Computed values

wurtzite GaN [P6_3mc], nitrogen vacancy paired with an aluminum-on-gallium substitution, μ_tot(q = +2) = 1 μB, μ_tot(q = +1) = 0 μB by r²SCAN (remark: one charge is never the lowest (negative U); the pair isn't bound at some charges; one charge would lose its carrier to a band; such values missed their lab check) -> effective phonon energy ħΩ in charge state +2, along the +2/+1 configuration coordinate 22 meV, structural relaxation energy of the q = +1 state from the atomic positions of the q = +2 state 0.88 eV, Huang-Rhys parameter for charge state +1, from the relaxed geometry of charge state +2 30, effective phonon energy ħΩ in charge state +1, along the +2/+1 configuration coordinate 26 meV, free-to-bound emission linewidth at 0 K (electron capture in charge state +2) 0.42 eV
Al1 Os1 [Pm-3m], freestanding 1.12 nm thick membrane with (111) surface orientation, made, 13-layer slab, Al-terminated on both sides by RPBE on rescaled r2SCAN geometries -> g(EF), electronic density of states per atom at the Fermi level 0.857 states/(eV atom)
amorphous In-Zn oxide (In:Zn = 1:5), Zn atom (bonded to 4 O; 3.64 Å from the defect) at an O vacancy (charge 0; the missing O was bonded to 1 In and 3 Zn; nearest metals Zn at 1.5 Å, Zn at 2.0 Å, Zn at 2.4 Å, In at 2.5 Å and Zn at 3.1 Å) by HSE06 on r2SCAN geometries (remark: such values missed their lab check; a learned potential made the glass) -> C_Q(⁶⁷Zn) 20.3 MHz
crystalline Si3Ge (P-4m2) with 7.5×10²⁰ cm⁻³ of Cd impurities at 2.08% Si-site occupancy, long-range-ordered alloy, q = 0 dopant with periodic images, nearest neighbors 2 Si and 2 Ge, r2SCAN lattice of the undoped host, site point group mm2, no SOC by r²SCAN (remark: not checked against measurements; another form is close in energy, and other methods may prefer it; its carriers are neither clearly free nor bound) -> ΔEC on doping (host-core aligned) 0.065 eV, spectral weight retained by the conduction band edge 95 %, Cd share of the CB edge 1.1 %
hydroxylated α-Al2O3(0001) (15.3 bridging OH/nm²), band of the antisymmetric C-H stretch of CH3 bonded to C (4 modes per cell) at the reacting site after the step Ru(dmbd)(CO)3 → Ru(dmbd)(CO)2* + CO (dmbd = 2,3-dimethylbutadiene), cell area 1.4 nm² by r2SCAN+rVV10 (remark: the product may have lower forms) -> mean length of the bonds involved in the stretch 1.092 angstrom, Cartesian IFC between the bonded atoms in the bond direction 30.1 eV/Å²
gaseous Nb(O)H(OiPr)2⁻, doublet, anion of: hydridodiisopropoxooxoniobium by ωB97X-D3(BJ) -> Hirshfeld spin on the terminal O bound directly to the central Nb -0.01, Hirshfeld spin on the terminal H bound directly to the central Nb 0.03, lowest Hirshfeld spin population on one isopropoxo ligand 0.05, highest Hirshfeld spin population on one isopropoxo ligand 0.07
a Si dangling bond (backed by two Si and one O) with added Cl near the interface of HfO2/SiO2 on Si(001), 0.5 Å into the Si from interface 4, the lower (001) face of Si against SiO2 by HSE (remark: one site in one model) -> total spin magnetic moment (q = 0) 0.00 Bohr magnetons, closest-neighbor bond length of the Cl atom, to Si, charge state 0 2.060 angstrom, intrinsic atomic orbital (IAO) partial charge of Cl in charge state 0 -0.29 e
a 4-atom Sb cluster on 4H-SiC(0001), with one H on each top Si atom, unreacted with the surface by GGA-PBEsol (remark: the same calculation in r2SCAN+rVV10 missed its lab check) -> total energy difference, heaped or upright configuration minus flat-lying configuration -1.98 eV